DFT results

Within DFT (r2SCAN), Br1 H3 Li4 O3 in P2₁/m, no. 11 is found to have a calculated energy gap of 5.23 eV.
LuAG (Lu₃Al₅O₁₂) was studied in DFT (r2SCAN), where its mean on-site force constant Φii of Lu equals 241 N/m, its mean on-site force constant Φii of Al equals 400 N/m and its mean on-site force constant Φii of O equals 262 N/m.
Np2 O7 Sr2 in P2₁/m, no. 11 was studied in DFT (r2SCAN), where its specific heat at constant volume at 298 K equals 0.299 kJ/(kg K).
Rh1 S3 Sb1 in Pnma, no. 62 (at a temperature of 600 K) was studied in DFT (r2SCAN), where its median group velocity vg of the heat carriers in the most thermally resistive direction equals 1.5 km/s and its median relaxation time τ of the heat carriers in the most thermally resistive direction equals 12 ps.
Within DFT (r2SCAN), La1 Rh3 Si2 in Imma, no. 74 is found to have a Drude plasma energy of 2.7 eV, a ⟨v_F²⟩^(1/2) of 0.54 ×10⁶ m/s, a total density of states at EF (spin up + spin down) of 0.15 per eV per atom, an Eliashberg coupling constant λ of 0.13, a transport electron-phonon coupling constant of 0.12 and a phonon energy at which the cumulative transport electron-phonon coupling reaches half its total of 15 meV.
Within DFT (r2SCAN), M-type LuTaO4 in C2/c (at 300 K) is found to have a 50% quantile of the κL-weighted phonon frequency distribution of 65 cm⁻¹ and a 90% quantile of the κL-weighted phonon frequency distribution of 304 cm⁻¹.
Electrons in the conduction band of O11 Sr1 Ta4 in P6₃22, no. 182 was studied in r2SCAN + spin-orbit coupling, where its S at carrier concentration 1e+18 cm⁻³ and T = 600 K equals -706 uV/K, its S at carrier concentration 1e+19 cm⁻³ and T = 600 K equals -508 uV/K, its S at carrier concentration 1e+20 cm⁻³ and T = 600 K equals -312 uV/K and its S at carrier concentration 1e+21 cm⁻³ and T = 600 K equals -128 uV/K.
Within r2SCAN+rVV10, Ba2 Hf1 Mn1 Se5 in Cmc2₁, no. 36 (at a temperature of 600 K) is found to have a size of cubic forces relative to harmonic forces in per cent for classical thermal motion of 28, a percent 4-phonon contribution to τ⁻¹ of heat-carrying phonons of 15 and a coherence contribution to lattice thermal conductivity in percent of 28.